Simulation summary

FeRuSi8 (space group Cmmm, No. 65) by hybrid DFT (HSE06) → lowest optical-branch frequency at the BZ center (negative for an imaginary mode) -163.8 cm^-1
TaRhNi4 (space group F-43m), -1.5% biaxial strain in the (001) plane by SevenNet-0 (machine-learned potential) → lowest optical-branch frequency at the BZ center (negative for an imaginary mode) -31.38 cm^-1
AuCu4 (space group I4/m, No. 87) by hybrid DFT (HSE06) → lowest optical-branch frequency at the BZ center (negative for an imaginary mode) 112.0 cm^-1
Zr2FeRh (space group P4/mmm) by DFT-PBEsol → lowest optical-branch frequency at the BZ center (negative for an imaginary mode) 101.1 cm^-1
TaV2SiC4 (space group P3m1, No. 156), under 4.5 GPa by hybrid DFT (HSE06) → lowest optical-branch frequency at the BZ center (negative for an imaginary mode) 88.12 cm^-1
ZrS2 (space group P63mc), +3% uniaxial strain along [11-20] by HSE06+D3 → lowest optical-branch frequency at the BZ center (negative for an imaginary mode) 15.62 cm^-1
LaRuSi3 (space group I4mm, No. 107) by hybrid DFT (HSE06) → lowest optical-branch frequency at the BZ center (negative for an imaginary mode) 141.8 cm^-1
Na2CaHfTe4 (space group P2/m), -0.8% biaxial strain in the (001) plane by DFT-PBEsol → lowest optical-branch frequency at the BZ center (negative for an imaginary mode) 45.64 cm^-1